Crystal; System; Method; Remark; ε(+2/0) − E_VBM, 4H-SiC [eV]; ε(+2/0) relative to the conduction band minimum of 4H-SiC, measured downward [eV]; Defect level (+2/0) above EV of a-SiO2 [eV]; Trap depth below the conduction band of amorphous SiO2, +2/0 transition [eV]
C interstitial (C_i) near the interface, nitrided SiO2 on 4H-SiC polar faces; 0.6 Å into the amorphous SiO2 from interface 2, the C face, (000-1), of 4H-SiC against nitrided SiO2, bonded to 1 C + 1 O at charge +2, bonded to 1 C + 1 O + 1 Si at charge -2; DFT-HSE06; "one site in one model; includes a wider rearrangement of the stack; this method missed its lab check"; 0.29; 2.85; 2.56; 4.91